KTb2I7 in C2/m
functional: r2SCAN+rVV10, without spin-orbit coupling, averaged at 300 K, over all directions
direction-averaged hole mass: 14.94 mₑ

LiMg2AlV4O8 in C222
functional: r2SCAN+U, without spin-orbit coupling, averaged at 300 K, over all directions
direction-averaged hole mass: 2.08 mₑ